Relaxed structures from a DFT study of these cases:
- an O vacancy with added NH near the interface of amorphous HfO2 on amorphous SiO2
- an O vacancy near the interface of amorphous HfO2 on amorphous SiO2

They can include metastable forms and reference structures, such as a clean host or a free molecule. Learned potentials proposed many of the starting structures, and made any amorphous part.

A periodic cell (HHf40NO149Si35, charge -2), relaxed in HSE06:
226
Lattice="11 0 0 0 11 0 0 0 24.3671" pbc="T T T"
O 7.014 3.652 0.05
Si 7.988 2.351 0.186
Hf 8.037 7.328 0.208
Hf 3.335 10.761 0.226
O 1.209 3.267 0.55
O 0.804 8.75 0.589
O 7.027 1.228 0.898
Hf 4.311 7.584 0.924
O 9.294 2.784 1.076
Hf 10.56 4.605 1.174
O 6.226 7.994 1.222
O 1.66 0.265 1.266
Hf 10.837 10.414 1.435
O 8.702 5.747 1.459
O 9.007 8.661 1.468
Hf 7.273 10.065 1.512
O 3.512 9.306 1.846
O 3.993 0.897 1.856
O 9.003 0.123 1.984
Hf 2.236 2.112 2.066
O 0.596 5.873 2.31
O 4.117 3.364 2.513
O 3.398 6.7 2.474
Hf 5.629 1.95 2.719
O 0.14 1.355 2.864
O 5.84 10.802 2.934
O 7.367 2.964 2.965
O 0.182 9.116 3.025
Hf 9.22 1.86 3.126
O 9.797 4.096 3.222
Hf 7.868 4.939 3.237
Hf 1.58 7.604 3.276
O 7.524 9.127 3.325
O 1.472 3.453 3.386
Hf 9.32 8.27 3.54
Hf 3.724 10.46 3.496
O 5.938 5.441 3.599
Hf 3.974 5.073 3.694
O 2.528 1.012 3.893
O 8.29 6.637 4.262
O 8.172 0.558 4.37
Hf 0.338 4.992 4.352
O 2.75 8.776 4.425
O 10.915 7.1 4.484
O 5.301 1.703 4.628
O 2.165 5.968 4.598
Hf 6.659 10.06 4.873
Hf 1.1 1.981 4.967
O 9.989 2.305 5.143
O 4.676 10.171 5.202
O 3.826 3.861 5.309
O 7.646 4.408 5.419
O 6.094 8.14 5.405
O 9.232 9.053 5.4
O 0.255 0.157 5.588
O 4.459 6.255 5.569
Hf 6.539 6.197 5.733
O 1.24 3.869 5.807
O 10.135 5.288 6.017
Hf 9.189 0.28 6.091
Hf 4.099 8.355 6.127
Hf 4.408 2.197 6.367
Hf 9.879 7.256 6.475
O 2.361 1.605 6.602
Hf 9.1 3.583 6.593
Hf 2.733 5.155 6.606
O 7.296 10.604 6.713
O 7.961 6.837 7.034
O 0.627 8.179 7.046
O 8.361 1.795 7.131
Hf 0.916 10.187 7.15
O 2.842 9.769 7.276
O 4.877 0.555 7.51
O 3.139 7.022 7.456
O 5.904 2.871 7.572
O 9.887 10.283 7.738
O 3.411 3.643 7.901
O 5.077 8.731 7.857
O 10.959 3.081 8.008
O 1.288 5.474 8.037
O 5.812 5.745 8.06
Hf 6.753 0.95 8.22
O 8.751 4.235 8.442
Hf 1.768 2.297 8.495
O 10.005 6.689 8.515
O 0.894 0.476 8.687
Hf 1.573 7.424 8.776
Hf 4.003 10.327 8.925
Hf 7.894 6.065 8.991
Hf 5.131 4.009 9.22
Hf 10.726 4.729 9.292
Hf 4.873 7.337 9.276
O 3.297 1.258 9.48
O 8.41 1.029 9.622
O 3.144 8.481 9.605
O 6.043 10.428 9.563
O 0.374 8.901 9.695
Hf 10.138 10.674 9.739
O 6.869 7.592 9.779
O 3.805 5.743 9.91
O 5.944 2.15 10.013
O 6.856 4.563 10.151
O 1.398 3.527 10.27
Hf 7.966 2.841 10.521
O 1.045 6.243 10.473
N 9.268 5.835 10.608
O 8.995 9.184 10.608
O 9.885 3.366 10.786
O 3.987 3.609 10.999
Hf 10.322 7.574 11.013
Hf 7.02 9.332 10.961
O 10.888 0.723 11.19
Hf 4.212 1.642 11.336
O 5.087 8.306 11.279
O 3.873 10.562 11.257
Hf 2.572 5.04 11.386
H 8.929 5.365 11.433
Hf 0.331 2.478 11.844
O 7.307 10.901 12.109
Si 4.179 9.293 12.196
O 2.399 1.817 12.348
O 7.803 2.441 12.408
O 0.402 7.871 12.627
O 5.405 1.546 12.902
O 0.984 4.304 12.932
Si 6.971 1.181 13.009
O 3.437 5.911 12.96
O 7.309 8.295 12.959
O 2.953 8.694 13.056
Si 8.631 7.275 13.25
O 5.216 9.735 13.399
Si 1.867 1.399 13.849
O 0.345 1.879 13.775
O 7.861 6.025 14.064
Si 6.189 8.661 14.108
O 1.974 10.837 14.088
Si 0.083 7.637 14.182
O 9.623 4.152 14.261
Si 4.3 6.07 14.296
O 5.38 7.294 14.338
Si 0.218 4.55 14.374
Si 2.362 9.336 14.425
O 7.441 0.891 14.54
O 5.017 4.632 14.545
O 9.523 7.988 14.474
O 0.379 6.126 14.647
O 2.812 2.157 14.898
O 1.083 8.582 15.021
Si 8.411 4.887 15.065
O 7.022 9.368 15.307
O 3.458 9.346 15.62
O 7.206 3.943 15.658
O 3.48 6.359 15.691
Si 7.632 10.84 15.723
O 0.692 3.872 15.775
Si 5.598 3.978 15.906
O 4.96 2.525 16.262
O 9.162 10.909 16.289
Si 3.42 2.044 16.38
O 9.106 5.529 16.382
O 0.295 1.438 16.844
O 6.752 0.28 17.005
O 3.176 0.567 16.958
Si 0.884 2.957 17.077
Si 4.229 6.285 17.128
Si 3.375 9.988 17.092
O 5.065 4.888 17.159
O 2.485 2.951 17.35
O 5.383 7.393 17.367
Si 10.001 0.664 17.455
O 4.736 9.824 17.877
Si 8.937 5.743 17.954
O 2.328 9.161 18.009
O 9.146 1.811 18.246
Si 6.169 10.399 18.2
O 3.143 6.587 18.289
O 7.644 6.586 18.277
O 0.154 3.479 18.438
O 10.209 6.537 18.53
O 7.043 9.077 18.537
Si 6.453 7.568 18.565
O 10.41 10.604 18.615
O 8.708 4.342 18.716
Si 9.687 3.12 19.043
Si 2.594 7.93 19.041
O 6.027 0.323 19.491
O 1.228 7.564 19.746
Si 10.683 7.22 19.903
O 5.854 7.17 20.015
Si 9.927 10.212 20.115
O 3.605 8.407 20.226
O 9.903 8.605 20.225
O 8.453 10.779 20.421
Si 7.057 0.522 20.694
O 9.675 2.91 20.662
O 7.227 2.107 20.827
O 10.475 6.177 21.126
Si 4.704 7.572 21.079
O 10.919 10.89 21.201
Si 8.379 2.88 21.644
O 3.942 6.276 21.674
O 7.814 4.341 22.011
O 6.378 10.934 22.015
O 5.417 8.489 22.225
O 0.997 1.865 22.593
O 5.204 4.231 22.639
O 0.998 7.531 22.649
Si 0.435 0.328 22.665
Si 10.644 6.582 22.694
O 2.601 4.105 22.752
Si 3.877 5.143 22.853
O 8.576 2.067 23.043
Si 6.157 9.706 23.01
O 1.736 10.281 22.962
Si 6.684 4.626 23.153
O 9.389 7.43 23.169
Si 1.977 2.803 23.507
O 6.762 6.146 23.587
Si 1.583 8.69 23.576
O 10.777 5.334 23.716
O 7.507 9.311 23.804
O 10.462 0.032 23.883
O 3.178 8.6 23.856
O 3.111 1.798 24.079
O 5.267 10.267 24.245
O 3.916 5.916 24.256
